Computed values

bare (0001) face of ruthenium, reaction [C4H7O]* + Ru(dmbd)(CO)3 → [C4H7O]Ru(dmbd)(CO)2* + CO (Ru(dmbd)(CO)3 = tricarbonyl(2,3-dimethylbutadiene)ruthenium) at a full inhibitor layer of butanal (bound by butanal → C4H7O* + ½ H2; 3.8 per nm²), less one molecule per cell,, lateral cell area 1.57 nm², under 10 Pa of gas by transition-state theory on optB88-vdW//r2SCAN+rVV10 (remark: not checked against measurements; a spectator ligand has slipped on or left its metal; with estimated vibrations) → log10 k_fwd (k_fwd in s⁻¹, adsorbed reactant) at 250 °C 5.2
methylated amorphous SiO2 (a model of SiOCH), with 2.8 Si-CH3 and 1.4 OH per nm², carrying the product of O-H* + RuCp2 → O-Ru(C5H5)* + CpH, reaction Ru(C5H5)* + H2 → RuH(C5H5)* + H* (with that H on an atom that held the fragment), lateral cell area 1.45 nm², under 10 Pa of gas by transition-state theory on rev-vdW-DF2//r2SCAN+rVV10 (remark: not checked against measurements; one patch of a glass that a learned potential made; the slab may have a lower form) → log10 k_fwd (k_fwd in s⁻¹, adsorbed reactant) at 250 °C 4.4
a-Si3N4 with 4.3 NH2/nm² and 4.3 NH/nm², reaction N-[C3H7Cl2Si]* + Ru(EtCp)2 → N-Ru(EtCp)* + [C3H7Cl2Si]EtCp (Ru(EtCp)2 = bis(ethylcyclopentadienyl)ruthenium) at a full inhibitor layer of trichloro(propyl)silane (bound by Si(nPr)Cl3 + H* → SiC3H7Cl2* + HCl; 2.6 per nm²), less one molecule per cell,, lateral cell area 1.16 nm², under 10 Pa of gas by transition-state theory on optB88-vdW//r2SCAN+rVV10 (remark: not checked against measurements; a spectator ligand has slipped on or left its metal; from a constrained structure, not a true saddle; its edge-sharing tetrahedra may be unusually reactive; one patch of a glass that a learned potential made; the slab has a lower form; with estimated vibrations) → log10 k_fwd (k_fwd in s⁻¹, adsorbed reactant) at 250 °C -21.3
amorphous HfO2 with 6.7 OH per nm², reaction O-H* + Hf(OtBu)4 → O-Hf(OtBu)3* + tBuOH (Hf(OtBu)4 = tetrakis(tert-butoxo)hafnium) at a full inhibitor layer of ethanol (bound by EtOH + OH* → C2H5O* + H2O; 5.9 per nm²), 1.19 nm² cell, gas at 10 Pa by transition-state theory on ωB97M-V//r2SCAN+rVV10 (remark: not checked against measurements; a lower path may exist; crowded by its periodic images; from a constrained structure, not a true saddle; one patch of a glass that a learned potential made; with estimated vibrations) → log10 k_fwd (k_fwd in s⁻¹, adsorbed reactant) at 250 °C -41.0